DFT results

HfZn [P4/nmm, tetragonal] by hybrid DFT (HSE06) → minimum optical phonon frequency ω<sub>min</sub> at the Γ point (imaginary modes negative) 106.0 cm^-1
In<sub>3</sub>AlPAs<sub>3</sub> [P3m1, trigonal] by DFT (r2SCAN) → formation enthalpy -0.4 eV per atom
TaNb3Pd4 [I4/mmm] by DFT (PBEsol) → electronic density of states near the Fermi level (within about 0.4 eV) 0.735 states/eV per atom, highest zone-center phonon frequency of the computed cell 241.4 cm^-1, NbPd–TaPd mixing energy (P4/mmm endmembers as reference) -2.135 meV atom⁻¹
MgZr<sub>2</sub>Ta [Cmmm, orthorhombic] by PET-MAD-S 1.6 (machine-learned potential) → average volume per atom 22 Å³/atom
TiMoSi<sub>2</sub>C<sub>4</sub> [P3m1, trigonal], 8 GPa by DFT (r2SCAN) → electronic density of states near the Fermi level (within about 0.2 eV) 0.218 states/eV per atom
Zn<sub>2</sub>GeSiN<sub>4</sub> [I-4, tetragonal] by PET-OMat-S (machine-learned potential) → average volume per atom 11 Å³/atom
Ta<sub>2</sub>CrIr [P4/mmm, tetragonal], under biaxial strain of -3.6% in the (001) plane by DFT (r2SCAN) → unit-cell edge length a 3.023 angstrom, unit-cell parameter c 6.534 angstrom, ρ 16.85 g cm⁻³, average distance from each atom to its closest neighbor 2.650 angstrom, shortest Ta nearest-neighbour distance 2.608 angstrom, largest Ta–ligand distance in the first coordination shell 3.548 angstrom
SrPtSi2 [R-3m] by PET-OMat-S (machine-learned potential) → formation enthalpy -0.7 eV per atom
TaPt [P4/nmm, tetragonal] by EAM (force field) (remark: doubtful: it relaxed to a cell whose proportions differ from the given one's by over 8%) → bulk modulus B<sub>0</sub> 191 GPa
CuAu-I ordered InGaAs2 [P-4m2], +3% uniaxial strain along [001], other dimensions held by hybrid DFT (HSE06) → calculated VBM–CBM gap 0.4 eV; vs measured: unstrained Ga0.5In0.5As (alloy, F-43m): band gap 0.75 eV
Zn<sub>3</sub>Sb<sub>6</sub>Se<sub>2</sub>S [Cm, monoclinic] by DFT (LDA) → ZnSb<sub>2</sub>Se–ZnSb<sub>2</sub>S mixing energy (R3m endmembers as reference) -1.215 meV atom⁻¹, highest zone-center phonon frequency of the computed cell 317.5 cm^-1
RuSi [Pnma, orthorhombic] by DFT (PBEsol) → average volume per atom 13 Å³/atom
Au<sub>2</sub>HgGeS<sub>2</sub>Te<sub>2</sub> [C2, monoclinic] by DFT (PBEsol) → polycrystalline shear modulus in the Voigt-Reuss-Hill approximation 6.07 GPa, Young's modulus (Voigt–Reuss–Hill average) 16.84 GPa, Poisson's ratio (Voigt–Reuss–Hill average) 0.386, polycrystalline longitudinal sound velocity 2.091 km/s, polycrystalline shear wave velocity 0.901 km/s
PbGeO4 [I41md] by DFT (r2SCAN) → ρ 8.165 g cm⁻³, average distance from each atom to its closest neighbor 1.914 angstrom, unit-cell edge length a 6.681 angstrom, unit-cell parameter c 6.266 angstrom, average distance from the Pb site to its 6 nearest neighbors 2.137 angstrom
rock-salt InAs [Fm-3m, cubic], ε = -4.5% along [110], all other strain components zero by DFT (r2SCAN) → calculated VBM–CBM gap 0.0 eV; vs measured: unstrained InAs (zincblende, F-43m): band gap 0.35 eV (300 K)
In<sub>2</sub>Ga<sub>3</sub>NAs<sub>4</sub> [R3m, rhombohedral], under biaxial strain of +3% in the (0001) plane by DFT (LDA) → average volume per atom 23 Å³/atom